DFT results

When Ti$_2$AlN(0001) (P6$_3$/mmc) grown on Pd$_3$P$_2$S$_8$(0001) (P$\bar{3}$m1) is calculated with r2SCAN+rVV10 (remark: this method failed a lab check: work of separation), the work of separation (WoS) is 1.85 J m⁻².